{"formula": "oxidation of the Ge–Si bond in the SiGe cluster model Ge(SiH₃)₂(OH)-SiH₃ by ClO⁻ in water", "case": "3 additional explicit water molecules, 1 M etchant, stepwise oxidation", "xc": "B3LYP-D4/C-PCM", "remark": "this method missed its lab check; only the oxidant's O transfer was searched, and its Cl transfer may be much faster; ωB97M-V's barriers for Ge and SiGe are far above those from measured etch rates", "free energy rise between the two structures that determine the ωB97M-V barrier (25 °C) [kJ mol⁻¹]": 36.8}
{"formula": "interstitially incorporated Ir in amorphous MgAl₂O₄", "case": "charge state q = 0, arithmetic mean over cells", "xc": "r²SCAN", "remark": "a learned potential made the glass", "Q_Bader(Ir) at the saddle point of the migration path [e]": -0.42, "saddle-point net spin moment for migration [Bohr magnetons]": 1, "Ir nearest-neighbor distance at the top of the migration barrier [Å]": 1.96, "glass strain energy at the top of the migration barrier [eV]": 3.33}
{"formula": "hydroxylated α-Al2O3(0001), with 15.3 bridging OH per nm²", "case": "reaction O-H* + O-AlMe(OiPr)* → (O)2Al(OiPr)* + CH4 (later ligand exchange; following O-H* + AlMe2(OiPr) → O-AlMe(OiPr)* + CH4; the grafted Al is bonded to one O and one OH of the surface), 1.37 nm² cell", "xc": "r2SCAN+rVV10", "remark": "not checked against measurements", "reaction energy to the separated products at the best site found [eV]": -1.33}
{"formula": "amorphous HfO2 with 6.7 F per nm²", "case": "Si atom (bonded to 3 H and N; one of 3 alike) of intact adsorbed trisilylamine, coverage 0.84 per nm²", "xc": "HSE06 ΔSCF on r2SCAN+rVV10 geometries", "remark": "not checked against measurements; one small patch, and a learned potential made the glass; the surface is metastable, as it has a lower form", "Si 2p3/2 photoelectron binding-energy shift ΔE_b, taking Si bonded to 3 H and N in gaseous SiH₃(NSi₂H₆) as zero [eV]": 0.33}
{"formula": "interstitial O in amorphous In2O3", "case": "at a site where it rests at charge 0 as a peroxide ion, with O bonded to In at 2.17 Å, In at 2.46 Å, In at 2.46 Å, and O bonded to In at 2.12 Å, In at 2.22 Å, Fermi level at the conduction band minimum, against ½O2", "xc": "r²SCAN", "remark": "a learned potential made the glass; not checked against measurements, and a related check on crystals missed; one site in one model; may include the glass's own relaxation", "E_f (q = -2) [eV]": -0.48}
{"formula": "Al(CH3CH(CH2)CH3)Cp adsorbed on Al-terminated D023-ZrAl3(110)", "xc": "RPBE//rev-vdW-DF2", "remark": "the same calculation in rev-vdW-DF2 missed its lab check; some starts fell apart, so it may be short-lived", "formation energy w.r.t. Al(s) + CH₄(g) + H₂(g) [eV]": 9.53}
{"formula": "aqueous Si(OH)₂F-OSiH₃ + F⁻ reaction (Si–O cleavage, SiO₂ cluster model)", "case": "no extra explicit H2O, [etchant] = 1 M, associative mechanism", "xc": "DLPNO-CCSD(T)/CBS//B3LYP-D4 plus ωB97M-V/SMD solvation", "remark": "this method missed its lab check; with so few waters the separated reactants lie too high, so the etchant seems too reactive", "G(reactant complex) − G(separated reactants) at 25 °C [kJ mol⁻¹]": -50.8, "relative Gibbs energy of TS1 (Si-F formation, 25 °C, separated reactants taken as zero) [kJ mol⁻¹]": -30.9, "Gibbs free energy of the intermediate (adduct) relative to the separated reactants at 25 °C [kJ mol⁻¹]": -82.3, "Gibbs energy at 25 °C of the second transition state, where the silicon–oxygen bond breaks, referenced to infinitely separated reactants [kJ mol⁻¹]": -14.0, "relative Gibbs energy of the post-reaction complex (25 °C, separated reactants as zero) [kJ mol⁻¹]": -47.5}
{"formula": "ordered Ga₀.₈₇₅Al₀.₁₂₅As", "sg": "F-43m, cubic", "case": "point defect C(Ga), chemically ordered alloy, 4a site, 4 As neighbors, mean bond length 2.46 Å", "xc": "r2SCAN with HSE06 band edges", "remark": "such peaks were too low in GaN; this method missed its lab check on levels", "free-to-bound emission peak (radiative hole capture, initial q = 0) [eV]": 0.90}
{"formula": "hydroxyl-terminated wurtzite ZnO(0001) with bridging OH at a surface density of 5.6 nm⁻²", "case": "C atom (in C4H12GaN2; bonded to 3 H and N; C-N 1.44 Å; one of 2 alike) of the adsorbed product of the step O-H* + Ga(NMe2)3 → O-Ga(NMe2)2* + HNMe2, coverage = 0.92/nm2", "xc": "r2SCAN ΔSCF on r2SCAN+rVV10 geometries", "remark": "not checked against measurements; the slab has an unscreened polarization field; the product may have lower forms", "core-level C 1s binding-energy shift (relative to C bonded to 3 H and N in gaseous Ga(NMe2)3) [eV]": -2.57, "initial-state part of the C 1s shift (relative to C bonded to 3 H and N in gaseous Ga(NMe2)3) [eV]": -1.77, "final-state (screening) part of the C 1s shift (relative to C bonded to 3 H and N in gaseous Ga(NMe2)3) [eV]": -0.80}
{"formula": "Ni(CH2CHCH2) adsorbed on Ni-terminated δ-Ni2Si(100) (axes b < a < c) precovered with 8.6 SiCl per nm²", "case": "1.05 nm² cell", "xc": "optB88-vdW//rev-vdW-DF2", "remark": "the same calculation in rev-vdW-DF2 missed its lab check on clean surfaces; the layer rearranges into a lower form than its reference; it binds differently on the clean surface", "ΔΔE_ads vs. clean surface (positive = weaker binding) [eV]": 1.70}
{"formula": "wurtzite GaN", "sg": "P63mc", "case": "Si on Ga's site next to a vacancy of Ga, charge 0, C1 symmetry, local vibrational mode: the highest of 7, mainly a stretch of N-Si", "xc": "r²SCAN", "remark": "the ground state's spin is unsure", "²⁸Si→³⁰Si isotope shift of the harmonic frequency for the defect's Si atom [1/cm]": -7.4, "harmonic ¹⁴N → ¹⁵N isotope shift for an N atom 1.70 Å from the defect Si atom [1/cm]": -22.4}
{"formula": "decomposition of surface-bound HCHO to surface-bound HCO and H on Ru(0001) with 2.9 coadsorbed CH₂CHCH₂ per nm²", "case": "slab area 1.02 × 10⁻¹⁴ cm² per cell", "xc": "RPBE//rev-vdW-DF2", "E_a from the adsorbed reactant [eV]": 0.18, "transition-state destabilisation relative to the clean surface, both energies referenced to the gas (positive = less stable) [eV]": 0.21}
{"formula": "CHCCHO adsorbed on Rh(100)", "xc": "rev-vdW-DF2", "remark": "this method missed its lab check on binding energies", "G_ads (harmonic), 10 Pa, 200 °C [eV]": -2.57, "G_ads (harmonic), 10 Pa, 300 °C [eV]": -2.26, "G_ads (harmonic), 10 Pa, 400 °C [eV]": -1.96}
{"formula": "Si₄₀O₇₀ model of amorphous SiOₓ with x = 1.75", "case": "reaction Si-Si + HCl → Si-Cl + H-Si of one molecule with one Si-Si bond, scission of a representative 2.34 Å Si–Si bond, attacked end attached to 3 O and 1 Si, leaving end to 3 O and 1 Si at 102°, 115° and 120° relative to the scissile bond", "xc": "rev-vdW-DF2 on r2SCAN+rVV10 geometries", "remark": "the same calculation in r2SCAN+rVV10 missed its lab check on reaction energies; the glass is a bond-switching model", "ΔE_r with respect to the isolated gas molecule and the empty glass host (exothermic if < 0) [eV]": 0.12}
{"formula": "luzonite Ga₀.₇₅Al₀.₂₅As", "case": "point defect Re(Al), ordered alloy, chemical potentials referenced to the elemental phases", "xc": "HSE", "remark": "a hybrid suits this metal reservoir poorly; not checked against measurements", "E_form (E_F at midgap) [eV]": 3.47, "ground-state defect charge for E_F − E_V = E_g/2 [e]": 0.00, "formation energy at the VBM for charge state +1 [eV]": 3.09, "formation energy at the VBM for charge state 0 [eV]": 3.47, "formation energy at the VBM for charge state -1 [eV]": 5.12}
{"formula": "amorphous oxide of Ga and Zn in the atomic ratio 5:1", "case": "O atom (bonded to 2 Ga and 2 Zn; 3.75 Å from the defect) at an O vacancy with one H 2.4 Å away (charge -1; as H on metal; the missing O was bonded to 3 Ga; the metals nearest to the vacant site are Ga at 1.5 Å, Ga at 1.7 Å, Ga at 2.1 Å, Ga at 3.1 Å and Zn at 3.4 Å)", "xc": "r²SCAN", "remark": "not checked against measurements; a learned potential made the glass; metals trap two of the electrons; without the cell's charged background, about 0.2 eV higher per unit of positive charge; with the core hole its sign may differ", "ΔE_B(O 1s, initial state) with respect to the pristine-film O average [eV]": 0.33, "defect-induced initial-state shift in the O 1s binding energy of the same atom [eV]": -0.07}
{"formula": "amorphous In-Zn oxide (In:Zn = 1:5)", "case": "O atom (neighbours Zn at 1.92 Å (which has 4 O), Zn at 1.94 Å (4 O), Zn at 2.04 Å (4 O), Zn at 2.11 Å (5 O)), defect-free, quenched sample 5, 1 eV broadening, energy scale calibrated to ZnO's measured peak", "xc": "r2SCAN with half a core hole", "remark": "not checked against measurements; a learned potential made the glass", "O K-edge σ_abs at peak 1 of 3 [Mb]": 1.02, "O K-edge XANES peak height (absolute cross section, 2nd of 3 peaks) [Mb]": 1.01, "σ_peak (O K-edge XAS, peak 3 of 3) [Mb]": 0.54}
{"formula": "V_Si near the Si₂N₂O/Si(001) interface", "case": "3.5 Å on the Si side of interface 1, site bonded to 4 Si atoms", "xc": "HISS", "remark": "one site in one model; one charge is only metastable; a nearby site is lower; a lower state of another sort isn't counted; a broken-symmetry spin state; the same calculation in HSE06 missed its lab check", "trap energy E_T − E_V for the +2/+1 transition, referenced to the Si valence band [eV]": -0.19, "trap energy E_T − E_V for the -1/-2 transition, referenced to the Si valence band [eV]": 1.47}
{"formula": "SiO₂(101) surface (α-cristobalite) bearing 4.9 OH/nm² as single silanols", "case": "reaction O-Ni(C5H5)* + H2O + H2O → O-Ni(OH)* + CpH + H2O (co-reactant's ligand exchange; following O-H* + NiCp2 → O-Ni(C5H5)* + CpH; the grafted Ni is bonded to one O of the surface), slab model with a 1.63 nm² lateral cell", "xc": "transition-state theory on rev-vdW-DF2//r2SCAN+rVV10", "remark": "r2SCAN+rVV10 missed its lab check on barriers; a higher saddle may lie on the way; a spin crossing wasn't calculated; the path was followed in a higher electronic state; the products lie above the transition state", "base-10 logarithm of the rate constant (s⁻¹) at 100 °C, with the adsorbed state as the initial state": -4.1, "base-10 logarithm of the rate constant (s⁻¹) at 200 °C, with the adsorbed state as the initial state": -0.7, "base-10 logarithm of the rate constant (s⁻¹) at 300 °C, with the adsorbed state as the initial state": 1.4, "base-10 logarithm of the rate constant (s⁻¹) at 400 °C, with the adsorbed state as the initial state": 3.0}
{"formula": "a 3-atom Fe cluster on Ag(111)", "case": "lowest form found, unreacted with the surface", "xc": "r2SCAN+rVV10", "remark": "this method missed its lab check", "island binding energy per atom with respect to well-separated adatoms (> 0 if bound) [eV]": 0.65, "detachment energy of one atom to an isolated adatom [eV]": 1.49, "energy per metal atom referenced to the bulk phase of the metal [eV]": 1.82, "average energy per atom needed to remove all atoms of the cluster from the surface to vacuum as free atoms [eV]": 3.07}
{"formula": "AuAl₂", "sg": "Fm-3m, cubic", "case": "vanadium substitutional on aluminum, chemical potentials bounded by the elemental phases or spontaneous vacancy formation, competing compounds not considered", "xc": "RPBE on r2SCAN geometries", "remark": "not checked against measurements", "defect formation energy of dissolved V, Au-rich chemical potentials, bulk V reference [eV]": 0.83, "defect formation energy of dissolved V, Al-rich chemical potentials, bulk V reference [eV]": 1.46}
{"formula": "amorphous Ga-Zn oxide (Ga:Zn = 1:5)", "case": "O atom (bonded to 2 Ga and 1 Zn; to 2 Ga and 2 Zn without the defect; 2.58 Å from the defect) at an O vacancy (charge +2; the missing O was bonded to 1 Ga and 2 Zn; nearest metals Zn at 1.8 Å, Zn at 1.8 Å, Ga at 2.9 Å, Zn at 3.1 Å and Zn at 3.5 Å)", "xc": "LAK on r2SCAN geometries", "remark": "such values missed their lab check; a learned potential made the glass; the sign means little, as η is near 1", "C_Q(¹⁷O) [MHz]": -4.22}
{"formula": "Int-2 in the acidic hydrolytic breaking of the silicon–nitrogen bond of Si(NH₂)₂(OH)–NHSiH₃ (cluster model for silicon nitride) with aqueous H₃O⁺", "case": "4 further explicit waters, etchant at 1 mol/L, associative path; at this point: adduct", "xc": "ωB97M-V/SMD//B3LYP-D4", "Si–N(leaving group) Wiberg bond index": 0.76, "IAO net charge q(Si) of the central atom [e]": 1.76, "leaving-nitrogen IAO charge [e]": -1.18}
{"formula": "rhombohedral LaAlO₃", "sg": "R-3c, rhombohedral", "case": "Hᵢ-Hᵢ complex, charge +2, Ci symmetry, local vibrational mode: the 2nd highest of 5, shared by the defect's H and H", "xc": "HSE06 at r2SCAN's lattice", "ω_harm [1/cm]": 3464}